Computed values

According to r2SCAN+rVV10//rev-vdW-DF2, adsorbed RuH2(PF3)4 on the aluminum-terminated (100) surface of RuAl already bearing 1.9 CH3CH(CH2)CH3 per square nanometer (periodic surface cell of 1.61 square nanometres) (remark: the same calculation in rev-vdW-DF2 missed its lab check on clean surfaces; an adsorbed state may be short-lived) has an adsorption energy (negative if bound) of -0.96 eV.
At the r²SCAN level, an O atom (bonded to 1 In, 1 Ga and 1 Zn; 2.71 Å from the defect) at interstitial H (charge +1; as a hydroxyl; nearest metals Zn at 2.4 Å, In at 2.5 Å, Zn at 2.5 Å, In at 2.6 Å and Zn at 2.7 Å) in a-In–Ga–Zn–O with cation ratio In:Ga:Zn = 1:1:4 (remark: not checked against measurements; a learned potential made the glass; includes a lasting rearrangement of the glass; without the cell's charged background, about 0.2 eV higher per unit of positive charge; with the core hole its sign may differ) shows an initial-state O 1s binding-energy shift (relative to its element's mean in the defect-free film) of -0.32 eV and an initial-state O 1s binding-energy shift (relative to the same atom without the defect) of -0.20 eV.
According to DLPNO-CCSD(T)/CBS//B3LYP-D4 plus ωB97M-V/SMD solvation, the aqueous cleavage of the Si-H bond of SiH(SiH3)(OH)-H (a cluster model of silicon) by F⁻ (3 further explicit waters, etchant at 1 mol/L, associative path) (remark: this method missed its lab check; the change with temperature is unreliable) has a log10 of the Eyring rate per bond in s⁻¹ (80 °C, 1 mol/L of etchant) of -2.7.
At the r²SCAN level, BAs (space group F-43m) doped with 5.7×10²⁰ cm⁻³ Ge occupying 1.56% of the As sublattice (neutral dopants in a periodic supercell, undoped r2SCAN lattice parameters, without SOC) (remark: the same calculation in HSE06 missed its lab check) shows an optical effective mass of the holes of 0.335 m_e and a unscreened plasma energy of 1.53 eV.
According to LAK on r2SCAN geometries, a Ga atom (bonded to 4 O; 3.73 Å from the defect) at interstitial H (charge +1; as a hydroxyl; nearest metals Ga at 2.6 Å, In at 2.7 Å, In at 2.7 Å, Ga at 3.0 Å and Zn at 3.4 Å) in InGaZnO4 (amorphous) (remark: such values missed their lab check; a learned potential made the glass; includes a lasting rearrangement of the glass) has a quadrupole coupling C_Q of ⁷¹Ga of 20.7 MHz.
According to optB86b-vdW on r2SCAN geometries, Zn migration by the vacancy mechanism in Os [P63/mmc] (on Os's site, paired with a vacancy of Os) (remark: not checked against measurements) has a migration barrier (within the (001) plane) of 2.91 eV, a upper bound on the migration barrier (in all three dimensions) of 2.97 eV, a top of the highest hop in which the guest moves (above the lowest guest-vacancy pair) of 0.92 eV and a solute-vacancy binding energy (positive if they attract) of 0.41 eV.
At the RPBE on r2SCAN geometries level, vacancy-mediated Cr diffusion in NTa2 [P-31m] (substitutional on the Ta site, paired with V_Ta) shows a magnetic moment of Cr (in the lowest state) of 1.67 μB.
According to r2SCAN on r2SCAN+rVV10 geometries, the adsorbed product of the step CoCp(CO)2 → Co(C5H5)(CO)* + CO* on clean Pd(111) surface (surface coverage 0.95 nm⁻²) (remark: may be in another magnetic state; the product may have lower forms) has a work function with the adsorbate of 4.65 eV.
According to HSE06-D3(BJ)//r2SCAN+rVV10, the etch step (*Ge)SiH3 → *GeH + SiH2(g) (SiH2 leaving) on hydrogen-terminated germanium (111) with one Ge-H bond per top-layer atom (lateral cell size: 1.25 nm²) (remark: r2SCAN+rVV10 missed its lab check on barriers; a lower path may exist; no saddle was found) has an activation barrier of 3.17 eV.
At the RPBE level, CdS [P63mc] (wurtzite, uniaxial tension along [2-1-10], all other stress components relaxed) (remark: the same calculation in r2SCAN missed its lab check) shows an ideal tensile strength (first peak of the true stress) of 6.51 GPa.
At the PBEsol on HSE06 geometries level, Mn_Ga-F_N in wurtzite GaN (charge -1, spin 5/2, about C1 symmetry, nucleus: N with 3 Ga at 1.89 to 1.92 Å and 1 Mn at 2.09 Å, 2.09 Å from the atom with the most spin) shows an isotropic ¹⁴N hyperfine coupling a of 1.96 MHz, an axial ¹⁴N hyperfine coupling b (A∥ = a + 2b) of 0.51 MHz, a quadrupole coupling eQVzz/h of ¹⁴N of -1.38 MHz and a net spin on the atom (in its Voronoi cell) of 0.090 electrons.
At the HSE level, C_i-Ti_Si in 4H-CSi (lowest-energy configuration for each charge state) (remark: not checked against measurements) shows a lowest principal value of the elastic dipole (positive if it expands the crystal) (charge -1, Fermi level at the valence band top) of 13.7 eV, a middle principal value of the elastic dipole (positive if it expands the crystal) (charge -1, Fermi level at the valence band top) of 19.4 eV and a highest principal value of the elastic dipole (positive if it expands the crystal) (charge -1, Fermi level at the valence band top) of 41.2 eV.